First-principles data

[LAK on r²SCAN geometries] amorphous In-Ga-Zn-O (In:Ga:Zn = 1:4:1), O atom (bonded to 2 In and 1 Ga; 3.15 Å from the defect) at an O vacancy (charge 0; the missing O was bonded to 1 In and 2 Ga; nearest metals In at 1.1 Å, Ga at 1.5 Å, Ga at 3.2 Å, Ga at 3.3 Å and Ga at 3.4 Å) (remark: such values missed their lab check; a learned potential made the glass; includes a lasting rearrangement of the glass): NQCC C_Q for ¹⁷O = 4.43 MHz
[LAK on r²SCAN geometries] amorphous In-Ga-Zn-O (In:Ga:Zn = 2:3:1), O atom (bonded to 2 Ga and 2 Zn; 3.18 Å from the defect) at an O vacancy (charge 0; the missing O was bonded to 1 In and 2 Ga; nearest metals In at 1.4 Å, Ga at 2.0 Å, Ga at 2.5 Å, Zn at 3.5 Å and Ga at 3.5 Å) (remark: such values missed their lab check; a learned potential made the glass): NQCC C_Q for ¹⁷O = -2.27 MHz
[r2SCAN meta-GGA] amorphous InGaZnO4 quenched at 3 K/ps, O atom (bonded to 1 In and 2 Ga; 3.38 Å from the defect) at an O vacancy holding one H (charge -1; as H on metal; the missing O was bonded to 1 In, 1 Ga and 2 Zn; nearest metals Ga at 1.7 Å, Zn at 1.9 Å, In at 2.4 Å, Zn at 2.5 Å and Ga at 3.5 Å) (remark: such values missed their lab check; a learned potential made the glass; it may ionize in a larger cell; metals trap two of the electrons, and in HSE06 such forms are almost never as stable as charge +1): NQCC C_Q for ¹⁷O = 4.30 MHz, electric-field-gradient (EFG) asymmetry η = 0.18
[LAK on r²SCAN geometries] amorphous In-Ga-Zn-O (In:Ga:Zn = 1:1:2), O atom (bonded to 1 In, 1 Ga and 2 Zn; 2.62 Å from the defect) at interstitial H (charge -1; as H on metal; nearest metals Zn at 1.7 Å, Zn at 1.8 Å, Ga at 2.2 Å, Zn at 2.9 Å and Zn at 3.1 Å) (remark: such values missed their lab check; a learned potential made the glass; usually not the lowest form at this charge; includes a lasting rearrangement of the glass): NQCC C_Q for ¹⁷O = 3.17 MHz
[LAK on r²SCAN geometries] amorphous InGaO_x (In/Ga = 1/1), O atom (neighbours Ga at 1.92 Å (which has 4 O), In at 2.12 Å (5 O), In at 2.15 Å (5 O); 2.53 Å from the defect) at an O vacancy (charge 0; the missing O was bonded to 3 Ga; nearest metals Ga at 1.5 Å, Ga at 1.7 Å, Ga at 2.5 Å, In at 3.0 Å and Ga at 3.3 Å) (remark: such values missed their lab check; a learned potential made the glass; the sign means little, as η is near 1): NQCC C_Q for ¹⁷O = 3.79 MHz, electric-field-gradient (EFG) asymmetry η = 0.92
[LAK on r²SCAN geometries] amorphous In-Ga-Zn oxide (In:Ga:Zn = 3:1:1), O atom (bonded to 4 In at 2.12 to 2.25 Å), defect-free, quenched sample 3 (remark: such values missed their lab check; a learned potential made the glass): NQCC C_Q for ¹⁷O = -1.87 MHz
[r2SCAN meta-GGA] amorphous InZnO_x (In/Zn = 2/1), O atom (bonded to 2 In and 2 Zn; 2.71 Å from the defect) at interstitial H (charge -1; as H on metal; nearest metals Zn at 1.6 Å, Zn at 1.7 Å, In at 3.0 Å, Zn at 3.3 Å and In at 3.4 Å) (remark: such values missed their lab check; a learned potential made the glass; usually not the lowest form at this charge): NQCC C_Q for ¹⁷O = 1.20 MHz, electric-field-gradient (EFG) asymmetry η = 0.27
[LAK on r²SCAN geometries] amorphous In-Ga-Zn oxide (In:Ga:Zn = 2:1:3), O atom (bonded to 2 In, 1 Ga and 1 Zn; 2.94 Å from the defect) at an O vacancy holding one H (charge -1; as H on metal; the missing O was bonded to 1 In, 1 Ga and 2 Zn; nearest metals In at 1.9 Å, Ga at 1.9 Å, Zn at 2.4 Å, Zn at 2.4 Å and Zn at 3.4 Å) (remark: such values missed their lab check; a learned potential made the glass; it may ionize in a larger cell; metals trap two of the electrons, and in HSE06 such forms are almost never as stable as charge +1): NQCC C_Q for ¹⁷O = 2.40 MHz
[r²SCAN with semicore states] amorphous In-Ga-Zn oxide (In:Ga:Zn = 2:2:1), O atom (bonded to 1 In, 1 Ga and 2 Zn at 1.85 to 2.19 Å), defect-free, quenched sample 8 (remark: such values missed their lab check; a learned potential made the glass): NQCC C_Q for ¹⁷O = 3.01 MHz
[HSE06 on r²SCAN geometries] amorphous In-Ga-Zn-O (In:Ga:Zn = 1:2:1), O atom (bonded to 2 In and 1 Ga; 2.92 Å from the defect) at an O vacancy holding one H (charge +1; as H on metal; the missing O was bonded to 1 In, 2 Ga and 1 Zn; nearest metals Ga at 1.8 Å, Ga at 2.1 Å, In at 2.2 Å, Zn at 2.4 Å and Zn at 3.6 Å) (remark: such values missed their lab check; a learned potential made the glass): NQCC C_Q for ¹⁷O = 4.42 MHz
[r2SCAN meta-GGA] amorphous In-Ga-Zn-O (In:Ga:Zn = 3:1:2), O atom (bonded to 3 In; 3.17 Å from the defect) at an O vacancy holding one H (charge +1; as H on metal; the missing O was bonded to 2 In and 1 Ga; nearest metals In at 2.0 Å, In at 2.4 Å, Ga at 2.4 Å, Ga at 3.2 Å and Zn at 3.5 Å) (remark: such values missed their lab check; a learned potential made the glass): NQCC C_Q for ¹⁷O = 6.02 MHz, electric-field-gradient (EFG) asymmetry η = 0.48
[r²SCAN with semicore states] amorphous In-Ga-Zn-O (In:Ga:Zn = 1:3:2), O atom (bonded to 1 In, 1 Ga and 1 Zn at 1.81 to 2.10 Å), defect-free, melt-quenched sample 5 (remark: such values missed their lab check; a learned potential made the glass): NQCC C_Q for ¹⁷O = 4.39 MHz
[HSE06 on r²SCAN geometries] amorphous In-Ga-Zn-O (In:Ga:Zn = 2:1:1), O atom (bonded to 3 In and 1 Ga; 2.66 Å from the defect) at interstitial H (charge +1; as a hydroxyl; nearest metals Zn at 2.4 Å, Ga at 2.5 Å, In at 2.6 Å, In at 2.7 Å and In at 2.7 Å) (remark: such values missed their lab check; a learned potential made the glass): NQCC C_Q for ¹⁷O = 2.53 MHz